DFT results

Li2CdGeSe2S2 (space group P1) by DFT-PBEsol -> polycrystalline shear wave velocity 1.956 km s⁻¹, Debye temperature from elastic constants 230.6 K
strontium calcium molybdenum oxide (SrCaMo₂O₈) (space group I-4, no. 82) by DFT-PBEsol -> polycrystalline shear wave velocity 2.749 km s⁻¹, Debye temperature from elastic constants 383.4 K
Ag₂CaSiSe₂S₂ (space group C2, no. 5) by MACE-MPA-0 (machine-learned potential) -> polycrystalline shear wave velocity 1.399 km s⁻¹, Debye temperature from elastic constants 165.7 K
hafnium iridium bismuth antimonide (Hf₄Ir₄BiSb₃) (space group P-43m, no. 215) by MACE-MPA-0 (machine-learned potential) -> polycrystalline shear wave velocity 2.359 km s⁻¹, Debye temperature from elastic constants 282.7 K
InGaAlN3 (space group Cmc21) by DFT-PBEsol -> polycrystalline shear wave velocity 3.872 km s⁻¹, Debye temperature from elastic constants 557.0 K
indium gallium aluminum oxide (InGa₂AlO₆) (space group P1, no. 1) by MACE-MPA-0 (machine-learned potential) -> polycrystalline shear wave velocity 3.464 km s⁻¹, Debye temperature from elastic constants 523.3 K
gallium aluminum arsenide (GaAl₃As₄) (space group Cm, no. 8) by DFT-PBEsol -> polycrystalline shear wave velocity 3.087 km s⁻¹, Debye temperature from elastic constants 360.2 K
TiGaN2 (space group P4/mmm) by DFT-r2SCAN -> polycrystalline shear wave velocity 4.776 km s⁻¹, Debye temperature from elastic constants 740.5 K
ZnHg₃CdSTe₄ (space group Cm, no. 8) by MACE-MPA-0 (machine-learned potential) -> polycrystalline shear wave velocity 1.498 km s⁻¹, Debye temperature from elastic constants 155.6 K
K3RbPd2H4 (space group Amm2) by MACE-MPA-0 (machine-learned potential) -> polycrystalline shear wave velocity 1.604 km s⁻¹, Debye temperature from elastic constants 190.5 K
GaInSSe₂ (space group Cc, no. 9) by DFT-PBEsol -> polycrystalline shear wave velocity 1.846 km s⁻¹, Debye temperature from elastic constants 207.3 K
iridium germanide (IrGe₂) (space group I4/mcm, no. 140) by DFT-PBEsol -> polycrystalline shear wave velocity 2.305 km s⁻¹, Debye temperature from elastic constants 307.6 K
GaLuRb₂BrCl₅ (space group P1, no. 1) by DFT-PBEsol -> polycrystalline shear wave velocity 1.150 km s⁻¹, Debye temperature from elastic constants 123.0 K
intermetallic Mn₂NiAl₃ (space group P4/mmm, no. 123) by DFT-PBEsol -> polycrystalline shear wave velocity 3.933 km s⁻¹, Debye temperature from elastic constants 563.2 K
Y3Fe2Mg (space group P4/mmm) by DFT-PBEsol -> polycrystalline shear wave velocity 2.111 km s⁻¹, Debye temperature from elastic constants 253.3 K
MgCd2SbClI2 (space group Pm) by DFT-PBEsol -> polycrystalline shear wave velocity 1.193 km s⁻¹, Debye temperature from elastic constants 119.9 K
La2SeSHF (space group P3m1), 1 + 1 superlattice by DFT-PBEsol -> polycrystalline shear wave velocity 2.902 km s⁻¹, Debye temperature from elastic constants 360.1 K
Cd2Gd2NiPtGe4 (space group C222) by SevenNet-l3i5 (machine-learned potential) -> polycrystalline shear wave velocity 1.536 km s⁻¹, Debye temperature from elastic constants 191.7 K
LaAcCs₂SeS₃ (space group Pm, no. 6) by PET-MAD-S 1.6 (machine-learned potential) -> polycrystalline shear wave velocity 2.232 km s⁻¹, Debye temperature from elastic constants 226.7 K
intermetallic La₂AlPb (space group Amm2, no. 38) by DFT-HSE06 -> polycrystalline shear wave velocity 2.153 km s⁻¹, Debye temperature from elastic constants 225.3 K
lead gallium telluride (PbGa₂Te₄) (space group Cccm, no. 66) by DFT-PBEsol -> polycrystalline shear wave velocity 1.587 km s⁻¹, Debye temperature from elastic constants 167.6 K
Si₃Ge₃N₈ (space group R-3m, no. 166) by DFT-PBEsol -> polycrystalline shear wave velocity 6.230 km s⁻¹, Debye temperature from elastic constants 979.6 K
potassium sodium hydride (KNa₂H₃) (space group Immm, no. 71) by DFT (LDA) -> polycrystalline shear wave velocity 3.117 km s⁻¹, Debye temperature from elastic constants 408.2 K
Sr₄SeS₃ (space group Cmmm, no. 65) by LDA+SOC -> polycrystalline shear wave velocity 2.934 km s⁻¹, Debye temperature from elastic constants 325.0 K